First-principles data

Ru2Nb2C3 (P-1, triclinic) / PBEsol / density of states within about 0.4 eV of the Fermi energy 0.405 states/eV per atom
V4Mo3 (R-3m), Ti substituting for V (site 1 of 2), 1 in 16 / TM / density of states within about 0.4 eV of the Fermi energy 1.033 states/eV per atom
Nb2Pt3S8Se2 (P-3m1, trigonal) / rVV10 / density of states within about 0.4 eV of the Fermi energy 0.361 states/eV per atom
YScIn6 (P4/mmm, tetragonal), cadmium incorporated on the indium sublattice (next to 8 In and 4 Y), 1 out of 24 / r²SCAN+rVV10 / density of states within about 0.4 eV of the Fermi energy 0.396 states/eV per atom
TaW3S5Se3 (P1), Sb substituting for Se (site 3 of 3), 1 in 6 / rev-vdW-DF2 / density of states within about 0.4 eV of the Fermi energy 0.415 states/eV per atom
Co5Ga3Sn2 (P21/m), neutral Co-on-Sn antisite (11-fold site), 40-atom cell / r2SCAN (remark: doubtful: the cells may be in different spin or electronic states, so their differences needn't come from the stated change) / density of states within about 0.4 eV of the Fermi energy 0.705 states/eV per atom / total spin magnetic moment of the cell 22.77 μB
LiSr4Fe3O12 (Im-3m, cubic) / PBEsol / density of states within about 0.4 eV of the Fermi energy 0.387 states/eV per atom / highest spin moment of any atom 2.292 μB
Ti3In (Pm-3m), neutral Ti vacancy, 32-atom cell / HISS / density of states within about 0.4 eV of the Fermi energy 0.802 states/eV per atom